First-principles data

crystal  symmetry  theory  result
tetragonal NaGdCu2F8  No. 97  r2SCAN+U  μ_Gd 6.87 μ_B; μ_Cu -0.80 μ_B; μ_F -0.05 μ_B
yttrium gallium garnet (Y3Ga5O12)  -  r²SCAN  occupation n_4d per Y atom 1.1; occupied Y 4d band centre relative to the VBM -2.27 eV; occupation n_4s per Ga atom 0.5; occupied Ga 4s band centre relative to the VBM -5.08 eV; occupation n_4p per Ga atom 0.8; occupied Ga 4p band centre relative to the VBM -2.95 eV
hexagonal ZrSb  No. 194  r2SCAN+rVV10  calculated energy gap 0.0 eV
hexagonal ScNi2Al  No. 194  r²SCAN  average Bader volume per Sc atom 10.5 Å3; average Bader volume per Ni atom 17.8 Å3; average Bader volume per Al atom 10.7 Å3